DFT results

Within r2SCAN on r2SCAN+rVV10 geometries, a free-standing (101) film of 6 cation layers cut from polar orthorhombic (Pmn21) HfO2 (indexed on a 3.4 × 5.1 × 3.8 Å cell, bare, faces named by its polarization as cut) (remark: not checked against measurements) is found to have an energy of the parent bulk crystal relative to the bulk monoclinic (P21/c) phase of 125.0 meV per cation.